With r2SCAN+rVV10, we obtain for MnNpSe4 (P2/m) an E_above_hull of 130 meV atom⁻¹, a cohesive energy of 4.23 eV/atom, a ρ of 6.65 g/cc and a formation enthalpy with spin-orbit coupling of -1.033 eV/atom.
Calculations on Y12Cu6Sn (Im-3) with DFT (r2SCAN) yield a C11 of 88.7 GPa, a C12 of 41.4 GPa and a C44 of 30.9 GPa.
With DFT (r2SCAN), we obtain for Pt6Zn5In (Immm) an imaginary part of the dielectric constant due to interband transitions at 0.5 eV of 46, an imaginary part of the dielectric constant due to interband transitions at 0.75 eV of 19, an imaginary part of the dielectric constant due to interband transitions at 1 eV of 14, an imaginary part of the dielectric constant due to interband transitions at 1.25 eV of 16, an imaginary part of the dielectric constant due to interband transitions at 1.5 eV of 14 and an imaginary part of the dielectric constant due to interband transitions at 2 eV of 13.
Calculations on Li2B12H12 (P21/c) with DFT (r2SCAN) yield an n-type DOS effective mass of 0.53 mₑ, a conduction-band effective DOS at 300 K of 9.7e+18 per cm³, an energy distance from the lowest conduction band to the next of 0.71 eV, an effective mass of holes of 8.2 mₑ, a density of states effective mass of holes of 14 mₑ and an effective DOS N_v (T = 300 K) of 1.3e+21 per cm³.
With DFT (r2SCAN), we obtain for La2Pd3AgZn4 (P-4m2) a CIELAB lightness of 80, a colour parameter a* of -2, a b* of 5 and a metric chroma C*_ab of 6.
Calculations on Mg5NiCu4 (P4/mmm) with DFT (r2SCAN) yield a C11 of 105 GPa, a C12 of 66.4 GPa, a C13 of 70.0 GPa, a C33 of 97.3 GPa, a C44 of 71.7 GPa and a C66 of 69.4 GPa.
Calculations on MgNi2P2 (I4/mmm) with DFT (r2SCAN) yield a real part of the dielectric constant at a wavelength of 633 nm of 1.5 and an imaginary part of the dielectric constant at a wavelength of 633 nm of 9.4.
With DFT (r2SCAN), we obtain for UFeB4 (Pbam) a plasma frequency of 2.16 eV, a Fermi velocity v_F (rms) of 1.82 ×10⁵ m/s, a resistivity–mean free path product (ρλ) of 21.1 ×10⁻¹⁶ Ω m², a minimum unscreened plasma frequency of 1.88 eV, a largest intraband plasma frequency of 2.57 eV and a figure of merit ρλ along the optimal transport axis of 13.6 ×10⁻¹⁶ Ω m².
With DFT (r2SCAN), we obtain for Ag2NiTi2S6 (P-31m) an n-type DOS effective mass of 5.0 mₑ, a conduction-band effective DOS at 300 K of 2.8e+20 per cm³, a CB1–CB2 separation within the CBM spin channel of 0.01 eV, an effective mass of holes of 1.8 mₑ, a density of states effective mass of holes of 4.7 mₑ and an effective DOS N_v (T = 300 K) of 2.6e+20 per cm³.
With DFT (r2SCAN), we obtain for Ba(O2)2 (C2) a rigidity modulus of 17.3 GPa, a Young's modulus of 45.4 GPa, a Poisson's ratio of 0.31, a ρ of 4.34 g/cc, a bulk modulus of elasticity of 36.0 GPa and a universal anisotropy index A^U of 1.9.
Calculations on TlCu2F4 (C2/c) with hybrid DFT (HSE06) yield a computed band gap of 0.20 eV.
With DFT (r2SCAN), we obtain for Lu2TiO5 (Pnma) a nearest-neighbour Ti–O distance of 1.86 Å and a nearest-neighbour Lu–O distance of 2.12 Å.
With DFT (r2SCAN), we obtain for PdAu6Sn (P-6m2) a worst-axis ρ_0λ of 16.5 ×10⁻¹⁶ Ω m².
With DFT (r2SCAN), we obtain for Sr4CuTi3O12 (Im-3m) a ratio of absorption cross-section to particle volume for a small sphere suspended in water at wavelengths of 400 to 700 nm of 7.6 μm²/μm³ and a ratio of absorption cross-section to particle volume for a small sphere suspended in water at wavelengths of 700 to 1350 nm of 11 μm²/μm³.
With DFT (r2SCAN), we obtain for ordered LiCdSb0.5P0.5 (R3m) a bandgap (r2SCAN, SOC not included) of 0.15 eV.
With DFT (r2SCAN), we obtain for ordered Ba0.3Sr0.6Ca0.1 (P2_1/m) an on-site magnetic moment m_Ca of -0.07 μ_B.
Calculations on Rh2Pt (Immm) with DFT (r2SCAN) yield an imaginary part of the dielectric constant due to interband transitions at 3 eV of 15 and an imaginary part of the dielectric constant due to interband transitions at 5 eV of 3.9.
Calculations on Sr2Pt4CuSb3 (P-4m2) with DFT (r2SCAN) yield a ħω_p (intraband, unscreened) of 4.19 eV, a lowest bare plasma energy over all polarisations of 3.10 eV, a lowest bulk plasmon energy of 13.39 eV, a plasmonic figure of merit −ε′/ε″ at 633 nm of 0.19, a solar absorptance of an opaque sample of 46 % and a luminous transmittance T_lum for a 10 nm thin film of 36 %.
Calculations on W2Fe21B6 (Fm-3m) with DFT (r2SCAN) yield a magnetization of 1.78 T and a spin polarisation P(E_F) of -2 %.
With DFT (r2SCAN), we obtain for Ca3Ga3Si2 (Cmcm) a mean Bader basin volume V_Bader of Ca of 14.9 Å3, a mean Bader basin volume V_Bader of Ga of 26.6 Å3 and a mean Bader basin volume V_Bader of Si of 28.3 Å3.
Calculations on TiNbSn (P6_3/mmc) with DFT (r2SCAN) yield a ratio of absorption cross-section to particle volume for a small sphere suspended in water at wavelengths of 400 to 700 nm of 14 μm²/μm³ and a ratio of absorption cross-section to particle volume for a small sphere suspended in water at wavelengths of 700 to 1350 nm of 4.4 μm²/μm³.
With DFT (r2SCAN), we obtain for LaMgOsO6 (P312) an Os-projected spin moment magnitude from a calculation with spin-orbit coupling of 0.43 μ_B and a total spin moment M_spin with spin–orbit coupling (SOC) of 0.92 μB per formula unit.
Calculations on Na2BiAtO6 (P2_1/c) with hybrid DFT (HSE06) yield a computed band gap of 0.99 eV.
With DFT (r2SCAN), we obtain for TlVO2(SO4)·3H2O (P2_1) an n-type DOS effective mass of 8.2 mₑ, a conduction-band effective DOS at 300 K of 5.9e+20 per cm³, an energy distance from the lowest conduction band to the next of 0.00 eV, an effective mass of holes of 8.8 mₑ, a density of states effective mass of holes of 10 mₑ and an effective DOS N_v (T = 300 K) of 8.3e+20 per cm³.
With r2SCAN+rVV10, we obtain for C5H7O2Tl (Iba2) a mean Bader basin volume V_Bader of Tl of 29.4 Å3, a mean Bader basin volume V_Bader of H of 6.2 Å3, a mean Bader basin volume V_Bader of C of 9.0 Å3 and a mean Bader basin volume V_Bader of O of 15.3 Å3.
Calculations on SrPd4SnP2 (P4/mmm) with DFT (r2SCAN) (remark: metallic, and in good metals electrons carry most of the heat) yield a ratio of bulk modulus to shear modulus of 3.38, a compressional wave velocity of 4.56 km s⁻¹, a transverse sound velocity of 2.10 km s⁻¹, a Debye velocity of 2.36 km s⁻¹, a θ_D of 267 K and a minimum lattice thermal conductivity of 0.70 W/(m K).
Calculations on Ni7AlP2 (I4/mmm) with DFT (r2SCAN) (remark: metallic, and in good metals electrons carry most of the heat) yield a ratio of bulk modulus to shear modulus of 2.28, a compressional wave velocity of 6.64 km s⁻¹, a transverse sound velocity of 3.50 km s⁻¹, a Debye velocity of 3.91 km s⁻¹, a θ_D of 518 K and a minimum lattice thermal conductivity of 1.5 W/(m K).
Calculations on AgMg2AlS4 (I-42m) with DFT (r2SCAN) yield an E_above_hull of 9 meV atom⁻¹, a cohesive energy of 4.00 eV/atom and a ρ of 2.94 g/cc.
With DFT (r2SCAN), we obtain for Ti3Ru2Sn3 (P-62m) a total DOS at the Fermi energy calculated with SOC of 0.36 per eV per atom.
Calculations on Mg4Ag2Au (R-3m) with DFT (r2SCAN) yield a ħω_p (intraband, unscreened) of 5.85 eV, a lowest bare plasma energy over all polarisations of 4.50 eV, a lowest bulk plasmon energy of 8.63 eV, a plasmonic figure of merit −ε′/ε″ at 633 nm of 1.0, a solar absorptance of an opaque sample of 23 % and a luminous transmittance T_lum for a 10 nm thin film of 24 %.
With DFT (r2SCAN), we obtain for HfRu3Ga2 (P-3m1) (remark: metallic, and in good metals electrons carry most of the heat) a ratio of bulk modulus to shear modulus of 2.16, a compressional wave velocity of 5.49 km s⁻¹, a transverse sound velocity of 2.94 km s⁻¹, a Debye velocity of 3.28 km s⁻¹, a θ_D of 400 K and a minimum lattice thermal conductivity of 1.1 W/(m K).
With r2SCAN+rVV10 shifted to the HSE06 gap, we obtain for Cs3Rb2AgCl6 (C2/m) a n_∞ of 1.63, a high-frequency dielectric constant of 2.65, a n at 589 nm of 1.65, an optical anisotropy Δn in the long-wavelength limit of 0.007, a Δn at 589 nm of 0.008 and an Abbe's number of 46.